Task: estimate the LDA result for monoclinic InBiSc₂Te₆ (Pm) (remark: doubtful: it includes the strain energy of another functional's geometry).
Answer: energy of mixing from BiScTe3 and InScTe3 in the R3m structure -1.076 meV/atom